Calculated properties

We ran r²SCAN on Cu5Zr3 (P4/mmm, No. 123) (remark: metallic, and in good metals electrons carry most of the heat) and found that its bulk/shear modulus ratio is 3.11, its longitudinal sound velocity is 4.95 km s⁻¹, its sound velocity vT (shear mode) is 2.35 km s⁻¹, its average sound velocity is 2.64 km s⁻¹, its θD is 314 K and its amorphous limit of the lattice thermal conductivity is 0.85 W m-1 K-1. When W2RhB2 (P4/mbm) is calculated with r²SCAN, the W 5d PDOS at EF (states/eV/W atom) is 0.56, the Rh 4d PDOS at EF (states/eV/Rh atom) is 0.39 and the B 2p PDOS at EF (states/eV/B atom) is 0.041. When KNaZnP2O7 (P21/c) is calculated with r²SCAN, the unsigned quadrupole coupling constant (QCC) of Na is 2.13 MHz, the max. NQR freq. (Na) is 1.22 MHz, the electric field gradient Vzz at Zn is -2.43 ×10²¹ V/m², the EFG asymmetry parameter η at the Zn site is 0.38, the unsigned quadrupole coupling constant (QCC) of Zn is 7.17 MHz and the max. NQR freq. (Zn) is 2.09 MHz. When Sm2Te5 (Cmcm, No. 63) is calculated with HSE06 (remark: 4f levels left out), the theoretical bandgap energy is 0.0 eV. When GeS (Cmcm, No. 63) is calculated with r2SCAN+rVV10, the electron effective mass is 0.25 m_e. When NpPbTlBr6 (Cc, No. 9) is calculated with r2SCAN+rVV10, the electron DOS mass mde is 13 m_e, the effective density of states for electrons at T = 300 K is 1.1e+21 cm^-3, the energy offset of the next same-spin conduction band is 0.07 eV, the valence-band density-of-states effective mass is 16 m_e, the 300 K effective density of valence-band states NV is 1.6e+21 cm^-3 and the energy separation to the next valence band of the same spin is 0.09 eV. We ran r²SCAN on Nb3LaBa4O12 (Fmm2, No. 42) and found that its average volume of barium atoms by Bader partitioning is 23.1 Å³, its average volume of lanthanum atoms by Bader partitioning is 16.6 Å³, its average volume of niobium atoms by Bader partitioning is 9.9 Å³ and its average volume of oxygen atoms by Bader partitioning is 13.8 Å³. When CaZr4Ru5 (P4/mmm) is calculated with r²SCAN, the Ca 3d PDOS at EF (states/eV/Ca atom) is 0.27, the Zr 4d PDOS at EF (states/eV/Zr atom) is 0.19 and the Ru 4d PDOS at EF (states/eV/Ru atom) is 0.27. We ran r2SCAN+U+rVV10 on Fe2TlRbCl8 (C2/m, No. 12) and found that its E_f is -1.3 eV atom⁻¹. When BiPd3O6 (Cmmm) is calculated with r²SCAN, the K0 is 187 GPa. When Zn11Zr3 (Immm, No. 71) is calculated with r²SCAN, the elastic stiffness constant C44 is 85.9 GPa, the elastic stiffness constant C55 is 73.2 GPa and the elastic stiffness constant C66 is 90.6 GPa. When AuInGa (F-43m) is calculated with r²SCAN, the unscreened Drude plasma energy is 7.48 eV, the lowest plasmon energy is 10.96 eV, the quasi-static Q_LSPR (−ε1/ε2) at 633 nm is 0.00, the αs (opaque sample) is 26 %, the T_lum (film thickness 10 nm) is 11 % and the average interband ε₂ between 800 and 2500 nm is 32.